Ta<sub>2</sub>Co<sub>5</sub>B<sub>2</sub>P [P4/mbm]; r2SCAN; theoretical electronic band gap: 0.00 eV
Ga<sub>2</sub>Al<sub>4</sub>O<sub>9</sub> [P-3c1]; DD-r2SCANH with spin-orbit coupling; theoretical electronic band gap: 8.38 eV
PbBeO<sub>2</sub> [P3<sub>1</sub>21]; r2SCANh; theoretical electronic band gap: 2.62 eV
AgYSe<sub>2</sub> [P-3m1]; HSE06; theoretical electronic band gap: 1.86 eV
K<sub>2</sub>Li<sub>3</sub>InTe<sub>4</sub> [P4<sub>2</sub>/nnm]; HSEsol; theoretical electronic band gap: 2.20 eV
Ge(OH)<sub>2</sub> [P-3m1]; HSE06; theoretical electronic band gap: 1.57 eV
K<sub>2</sub>Mg<sub>2</sub>BiSb [P4/nmm]; HSE06; theoretical electronic band gap: 1.30 eV
GeH2S3 [Cc]; HSE06; theoretical electronic band gap: 3.99 eV
Ca<sub>3</sub>SnS<sub>5</sub> [C2/m]; r2SCAN; theoretical electronic band gap: 0.89 eV
NaSi<sub>2</sub>BO<sub>6</sub> [I-4]; DD-r2SCANH; theoretical electronic band gap: 10.24 eV
CsKPd [P6<sub>3</sub>/mmc]; r2SCAN; theoretical electronic band gap: 0.74 eV
Th<sub>2</sub>MnSi<sub>2</sub> [P4/mbm]; r2SCAN; theoretical electronic band gap: 0.00 eV
RbPb<sub>2</sub>ClF<sub>4</sub> [P4/mmm]; HSEsol; theoretical electronic band gap: 3.71 eV
WTeSe [Pm], start: r²SCAN; GW (G0W0 from r2SCAN); theoretical electronic band gap: 1.34 eV
LaRh<sub>4</sub>Si<sub>4</sub> [I422]; r2SCAN; theoretical electronic band gap: 0.00 eV
half-Heusler ScPtSb [F-43m]; PBE; theoretical electronic band gap: 0.63 eV
KLi2TaS4 [Ama2]; r2SCAN+rVV10; theoretical electronic band gap: 2.99 eV
La<sub>3</sub>SbO<sub>4</sub>(OH) [R3m]; HSE06; theoretical electronic band gap: 1.30 eV
RbSrI3 [R3c]; HSE06; theoretical electronic band gap: 5.00 eV
YZnPb [P6<sub>3</sub>/mmc]; r2SCAN; theoretical electronic band gap: 0.00 eV
NaAgTe [P4/nmm]; HSEsol; theoretical electronic band gap: 1.18 eV
K<sub>3</sub>Cu<sub>3</sub>P<sub>2</sub> [R-3m]; HSEsol; theoretical electronic band gap: 2.02 eV
Sr<sub>2</sub>BN<sub>2</sub>I [P6<sub>3</sub>/mmc]; HSE06; theoretical electronic band gap: 3.63 eV
NaMnTiI7 [R3]; PBE; theoretical electronic band gap: 0.70 eV